DD-PBE0 on HSE06 geometries gives Be on Ga's site next to a vacancy of As in zinc-blende GaAs [F-43m] (charge -1, spin 1/2, about Cs symmetry, nucleus: As with 4 Ga at 2.45 to 2.49 Å, 2.49 Å from the atom with the most spin) (remark: this charge is never the stable one) a quadrupole coupling eQVzz/h of ⁷⁵As of 24.0 MHz and a net spin on the atom (in its Voronoi cell) of 0.056 electrons.

PBEsol on HSE06 geometries gives As on the Ge site (AsGe) in argutite (GeO2) (charge 0, spin 1/2, about D2h symmetry, nucleus: As with 6 O at 1.93 to 1.96 Å, part of the defect and with the most spin) (remark: this charge is never the stable one; the sign means little, as η is near 1) a quadrupole coupling eQVzz/h of ⁷⁵As of -23.2 MHz.

DD-PBE0 on HSE06 geometries gives the As–Mg complex (AsN–MgGa) in wurtzite GaN [P63mc, #186] (charge 0, spin 1/2, about C3v symmetry, nucleus: As with 3 Ga at 2.28 to 2.29 Å and 1 Mg at 2.52 Å, part of the defect and with the most spin) a quadrupole coupling eQVzz/h of ⁷⁵As of 214 MHz and a net spin on the atom (in its Voronoi cell) of 0.505 electrons.